DFT results

Compound & Case & Functional & Remark & Result \\
\hline
a free-standing (111) film of 5 cation layers cut from polar orthorhombic (Pca21) HfO2 & polar axis c, with 2 × (O replaced by 2 F) on each face per 45 Å² cell & r²SCAN+rVV10 & not checked against measurements; includes the effect of the field from its faces' net charge & slab excess energy over the bulk crystal and isolated HF and H$_{2}$O at 0 K, divided by the combined area of both faces 0.168 J/m^2 \\
free-standing (111) slab of polar orthorhombic (Pca21) Hf$_{0.5}$Zr$_{0.5}$O$_{2}$ with 5 cation layers & each surface takes up 4 O as peroxide per 45 Å² cell, polar direction c, Hf and Zr ordered in alternate layers & one-shot HSE06 on r²SCAN+rVV10 orbitals and geometries & not checked against measurements; includes the effect of the field from its faces' net charge & slab energy in excess of the bulk crystal and free O$_{2}$ at 0 K, divided by the total area of both surfaces 2.262 J/m^2; total energy referenced to the bulk monoclinic (P21/c) crystal and isolated O$_{2}$ molecules at T = 0 K 707.1 meV per cation; energy of the peroxide-bearing film minus that of the bare film and the O$_{2}$ consumed, per added O 0.685 eV \\